DFT results

CoH(PF3)4 adsorbed on Co/Si-terminated CoSi(100) precovered with 14.1 Si per nm², 1.56 nm² cell by r2SCAN+rVV10//rev-vdW-DF2 (remark: the same calculation in rev-vdW-DF2 missed its lab check on clean surfaces; the slab's lower magnetic state isn't used) => E_ads (negative if bound) -0.69 eV, change in adsorption energy relative to the clean surface (positive = weaker binding) 0.15 eV
Ta(NtBu)(NEt2)3 adsorbed on bare AlN(10-10), coverage 0.59 per nm², intact by RPBE-D3//r2SCAN+rVV10 (remark: not checked against measurements; partly dissociated, with a bond stretched by over 18%) => adsorption energy E_ads (negative = exothermic) -4.33 eV
RhH(PF3)4 on PF3/Rh(111) at a precoverage of 1.9 PF3/nm², surface cell area 1.57 nm² by RPBE//rev-vdW-DF2 (remark: the same calculation in rev-vdW-DF2 missed its lab check on clean surfaces) => E_ads (negative if bound) 1.05 eV
MoOCl3 adsorbed on H-precovered Mo(110) with 10.7 H atoms per nm², surface cell area 1.12 nm² by rev-vdW-DF2 (remark: this method missed its lab check on clean surfaces; it may split as it lands) => E_ads (negative if bound) -4.35 eV